Within r²SCAN ΔSCF, an In atom (with a share of the trapped electrons; neighbours O at 2.09, 2.14, 2.21 and 2.22 Å; nearest metal In at 3.16 Å; 4.34 Å from the defect) at interstitial H (charge -1; as a hydroxyl; nearest metals In at 2.5 Å, In at 2.7 Å, In at 2.8 Å, In at 2.9 Å and In at 2.9 Å) in amorphous-phase In2O3 (remark: not checked against measurements; a learned potential made the glass; it may ionize in a larger cell; metals trap two of the electrons, and in HSE06 such forms are almost never as stable as charge +1; includes a lasting rearrangement of the glass; without the cell's charged background, about 0.2 eV higher per unit of positive charge) is found to have an In 3d core-level binding energy shift relative to the In average in the defect-free film of -0.32 eV.